DFT results

Task: estimate the r²SCAN result for IrZn6 [Fm-3m].
Answer: intensity reflection coefficient at 450 nm 45 %, intensity reflection coefficient at 550 nm 43 %, intensity reflection coefficient at 633 nm 39 % and intensity reflection coefficient at 650 nm 37 %

Task: estimate the r²SCAN result for HfNb2Sn [P4/mmm].
Answer: intensity reflection coefficient at 450 nm 57 %, intensity reflection coefficient at 550 nm 57 %, intensity reflection coefficient at 633 nm 57 % and intensity reflection coefficient at 650 nm 57 %

Task: estimate the r²SCAN result for Cu11As3 [Amm2].
Answer: intensity reflection coefficient at 450 nm 56 %, intensity reflection coefficient at 550 nm 60 %, intensity reflection coefficient at 633 nm 60 % and intensity reflection coefficient at 650 nm 60 %

Q: What does r²SCAN give for Sc3Cu8In [P3m1]?
A: The intensity reflection coefficient at 450 nm is 53 %, the intensity reflection coefficient at 550 nm is 57 %, the intensity reflection coefficient at 633 nm is 59 % and the intensity reflection coefficient at 650 nm is 60 %.

Task: estimate the r²SCAN result for Sc3Ti2NbN6 [C2/m].
Answer: intensity reflection coefficient at 450 nm 18 %, intensity reflection coefficient at 550 nm 36 %, intensity reflection coefficient at 633 nm 66 % and intensity reflection coefficient at 650 nm 69 %

Q: What does r²SCAN give for monoclinic PtRh2B2 [#9]?
A: The intensity reflection coefficient at 450 nm is 42 %, the intensity reflection coefficient at 550 nm is 42 %, the intensity reflection coefficient at 633 nm is 49 % and the intensity reflection coefficient at 650 nm is 51 %.

Task: estimate the r²SCAN result for cubic Pt7Ca4Ge6 [#229].
Answer: intensity reflection coefficient at 450 nm 49 %, intensity reflection coefficient at 550 nm 61 %, intensity reflection coefficient at 633 nm 54 % and intensity reflection coefficient at 650 nm 53 %

Task: estimate the r²SCAN result for hexagonal SnYb2 [#194].
Answer: intensity reflection coefficient at 450 nm 55 %, intensity reflection coefficient at 550 nm 53 %, intensity reflection coefficient at 633 nm 48 % and intensity reflection coefficient at 650 nm 47 %

Task: estimate the r²SCAN+rVV10 result for tetragonal SnSr2BaN [#123].
Answer: intensity reflection coefficient at 450 nm 32 %, intensity reflection coefficient at 550 nm 28 %, intensity reflection coefficient at 633 nm 24 % and intensity reflection coefficient at 650 nm 23 %

Task: estimate the r²SCAN+rVV10 result for rhombohedral AlMgC [#166].
Answer: intensity reflection coefficient at 450 nm 22 %, intensity reflection coefficient at 550 nm 27 %, intensity reflection coefficient at 633 nm 35 % and intensity reflection coefficient at 650 nm 37 %

Q: What does r²SCAN give for monoclinic Sc6AsN2S3 [#12]?
A: The intensity reflection coefficient at 450 nm is 23 %, the intensity reflection coefficient at 550 nm is 25 %, the intensity reflection coefficient at 633 nm is 24 % and the intensity reflection coefficient at 650 nm is 25 %.

Task: estimate the r²SCAN result for tetragonal Zr3Co2B2N3 [#139].
Answer: intensity reflection coefficient at 450 nm 43 %, intensity reflection coefficient at 550 nm 40 %, intensity reflection coefficient at 633 nm 40 % and intensity reflection coefficient at 650 nm 41 %

Q: What does r²SCAN give for orthorhombic PtRhBa [#74]?
A: The intensity reflection coefficient at 450 nm is 45 %, the intensity reflection coefficient at 550 nm is 53 %, the intensity reflection coefficient at 633 nm is 59 % and the intensity reflection coefficient at 650 nm is 60 %.

Q: What does r²SCAN give for rhombohedral Au2AgY4 [#166]?
A: The intensity reflection coefficient at 450 nm is 30 %, the intensity reflection coefficient at 550 nm is 43 %, the intensity reflection coefficient at 633 nm is 57 % and the intensity reflection coefficient at 650 nm is 59 %.

Q: What does r²SCAN give for orthorhombic Ni5ScP2 [#71]?
A: The intensity reflection coefficient at 450 nm is 43 %, the intensity reflection coefficient at 550 nm is 50 %, the intensity reflection coefficient at 633 nm is 55 % and the intensity reflection coefficient at 650 nm is 56 %.

Task: estimate the r²SCAN result for monoclinic NiLa2Ge2 [#12].
Answer: intensity reflection coefficient at 450 nm 43 %, intensity reflection coefficient at 550 nm 45 %, intensity reflection coefficient at 633 nm 45 % and intensity reflection coefficient at 650 nm 46 %

Task: estimate the r²SCAN result for monoclinic Ga2Pt8Ge [#12].
Answer: intensity reflection coefficient at 450 nm 53 %, intensity reflection coefficient at 550 nm 56 %, intensity reflection coefficient at 633 nm 59 % and intensity reflection coefficient at 650 nm 59 %

Q: What does r²SCAN give for tetragonal MgSr2GeN [#123]?
A: The intensity reflection coefficient at 450 nm is 39 %, the intensity reflection coefficient at 550 nm is 32 %, the intensity reflection coefficient at 633 nm is 31 % and the intensity reflection coefficient at 650 nm is 33 %.

Q: What does r²SCAN+U give for BiCu3O4 [Pm-3n]?
A: The intensity reflection coefficient at 450 nm is 28 %, the intensity reflection coefficient at 550 nm is 23 %, the intensity reflection coefficient at 633 nm is 19 % and the intensity reflection coefficient at 650 nm is 19 %.

Task: estimate the r²SCAN result for Ca2Ni3ZnP4 [P-4m2].
Answer: intensity reflection coefficient at 450 nm 33 %, intensity reflection coefficient at 550 nm 33 %, intensity reflection coefficient at 633 nm 42 % and intensity reflection coefficient at 650 nm 44 %

Task: estimate the r²SCAN result for orthorhombic Zn9Ag2Sr3 [#71].
Answer: intensity reflection coefficient at 450 nm 64 %, intensity reflection coefficient at 550 nm 65 %, intensity reflection coefficient at 633 nm 72 % and intensity reflection coefficient at 650 nm 73 %

Task: estimate the r²SCAN result for cubic Al16Ir7Ti6 [#225].
Answer: intensity reflection coefficient at 450 nm 48 %, intensity reflection coefficient at 550 nm 61 %, intensity reflection coefficient at 633 nm 59 % and intensity reflection coefficient at 650 nm 59 %

Q: What does r²SCAN give for Ca2NiIn2 [C2/m]?
A: The intensity reflection coefficient at 450 nm is 57 %, the intensity reflection coefficient at 550 nm is 61 %, the intensity reflection coefficient at 633 nm is 63 % and the intensity reflection coefficient at 650 nm is 63 %.

Q: What does r²SCAN give for PdTi2S4 [C2/m]?
A: The intensity reflection coefficient at 450 nm is 31 %, the intensity reflection coefficient at 550 nm is 41 %, the intensity reflection coefficient at 633 nm is 42 % and the intensity reflection coefficient at 650 nm is 42 %.

Q: What does r²SCAN give for Sc3PbB [Pm-3m]?
A: The intensity reflection coefficient at 450 nm is 50 %, the intensity reflection coefficient at 550 nm is 47 %, the intensity reflection coefficient at 633 nm is 48 % and the intensity reflection coefficient at 650 nm is 48 %.

Q: What does r²SCAN give for tetragonal Rh2ScY [#123]?
A: The intensity reflection coefficient at 450 nm is 28 %, the intensity reflection coefficient at 550 nm is 43 %, the intensity reflection coefficient at 633 nm is 54 % and the intensity reflection coefficient at 650 nm is 57 %.

Task: estimate the r²SCAN result for orthorhombic ZnNi3La4 [#25].
Answer: intensity reflection coefficient at 450 nm 57 %, intensity reflection coefficient at 550 nm 56 %, intensity reflection coefficient at 633 nm 56 % and intensity reflection coefficient at 650 nm 57 %

Task: estimate the r²SCAN result for fcc Pd.
Answer: intensity reflection coefficient at 450 nm 70 %, intensity reflection coefficient at 550 nm 70 %, intensity reflection coefficient at 633 nm 73 % and intensity reflection coefficient at 650 nm 74 %

Q: What does r²SCAN give for tetragonal Ta2Ge [#140]?
A: The intensity reflection coefficient at 450 nm is 51 %, the intensity reflection coefficient at 550 nm is 52 %, the intensity reflection coefficient at 633 nm is 51 % and the intensity reflection coefficient at 650 nm is 50 %.

Task: estimate the r²SCAN+rVV10 result for trigonal BaAg2Cs3Br9 [#164].
Answer: intensity reflection coefficient at 450 nm 4 %, intensity reflection coefficient at 550 nm 3 %, intensity reflection coefficient at 633 nm 12 % and intensity reflection coefficient at 650 nm 12 %

Task: estimate the r²SCAN result for tetragonal Al2Ag2Ba [#129].
Answer: intensity reflection coefficient at 450 nm 58 %, intensity reflection coefficient at 550 nm 64 %, intensity reflection coefficient at 633 nm 70 % and intensity reflection coefficient at 650 nm 71 %

Task: estimate the r²SCAN result for tetragonal ZnAg2Pd5 [#139].
Answer: intensity reflection coefficient at 450 nm 56 %, intensity reflection coefficient at 550 nm 63 %, intensity reflection coefficient at 633 nm 64 % and intensity reflection coefficient at 650 nm 65 %